Calculated properties

the reaction Ni(tmeda)Cl2* → Ni(tmeda)Cl* + Cl* on Ni/Si-terminated NiSi(111) precovered with 3.9 I per nm², 1.54 nm² cell, tmeda: tetramethylethylenediamine by harmonic transition-state theory on rev-vdW-DF2 (remark: this method missed its lab check on clean surfaces' barriers; may be too fast, as any rise to the separated fragments isn't counted) => log10 of the forward rate constant in s⁻¹ (200 °C) 8.5, log10 of the forward rate constant in s⁻¹ (300 °C) 9.2, log10 of the forward rate constant in s⁻¹ (400 °C) 9.7
H-covered AlN(0001), reaction GaCl(g) + H* → GaHCl* (insertion in a surface bond) at a surface Al atom, H on three top atoms in four, 1.00 nm² cell by r2SCAN+rVV10 (remark: other bonds change too) => zero-point correction to the activation barrier (from the start of the path) -0.03 eV, zero-point correction to the transition-state energy (relative to the separated reactants) 0.01 eV, zero-point correction to the reaction energy (from the separated reactants to the product) 0.04 eV
a-InGaZnO (In:Ga:Zn = 2:1:3), Zn atom (bonded to 5 O; to 4 O without the defect; 3.81 Å from the defect) at an O vacancy holding one H (charge +1; as H on metal; the missing O was bonded to 1 In and 2 Zn; nearest metals Zn at 1.8 Å, In at 2.0 Å, Zn at 2.6 Å, Zn at 3.4 Å and Zn at 3.4 Å) by r²SCAN (remark: such values missed their lab check; a learned potential made the glass) => quadrupole coupling C_Q of ⁶⁷Zn 21.5 MHz, field-gradient asymmetry η 0.60
amorphous indium zinc oxide with an atomic In:Zn ratio of 1:2, O atom (bonded to 1 In and 3 Zn; 3.08 Å from the defect) at an O vacancy with one H 3.9 Å away (charge -1; as H on metal; the missing O was bonded to 1 In and 3 Zn; the metals nearest to the vacant site are In at 1.7 Å, Zn at 1.8 Å, In at 2.4 Å, In at 2.5 Å and Zn at 3.2 Å) by r²SCAN (remark: such values missed their lab check; a learned potential made the glass; it may ionize in a larger cell; metals trap two of the electrons, and in HSE06 such forms are almost never as stable as charge +1; includes a lasting rearrangement of the glass) => quadrupole coupling C_Q of ¹⁷O 2.34 MHz, field-gradient asymmetry η 0.54
the aqueous cleavage of the Si-Si bond of SiF3-SiH2CH3 (a cluster model of carbon-doped silicon) by water, 3 further explicit waters, in pure water, associative path by DLPNO-CCSD(T)/CBS//B3LYP-D4 plus ωB97M-V/SMD solvation (remark: this method missed its lab check; a lower path may exist) => Gibbs energy barrier at 25 °C (largest rise from the reactants or any minimum reached first) 146.1 kJ/mol, log10 of the Eyring rate per bond in s⁻¹ (25 °C, in pure water) -12.8
Hf0.5Zr0.5O2 with the monoclinic P21/c structure, C incorporated on 3.12% of anion sites, O-site vacancies (3.12%) providing charge compensation, cell and ions relaxed to zero stress, single Hf16Zr16C2O60 SQS cell by LDA => mean static permittivity (at fixed strain) 18.4, lowest principal static permittivity (at fixed strain) 16.0, middle principal static permittivity (at fixed strain) 19.3, highest principal static permittivity (at fixed strain) 20.0
2H-WSe2, Ta_{W}–O_{Se} pair, 2H polytype, at the measured lattice, charge -1, Cs symmetry, local vibrational mode: the 2nd highest of 4 by HSE => harmonic wavenumber 495 cm-1
amorphous In-Ga-Zn oxide (In:Ga:Zn = 3:1:1), O atom (bonded to 2 In and 1 Zn at 1.93 to 2.08 Å), defect-free, quenched sample 7 by HSE06 on r2SCAN geometries (remark: such values missed their lab check; a learned potential made the glass) => quadrupole coupling C_Q of ¹⁷O 5.02 MHz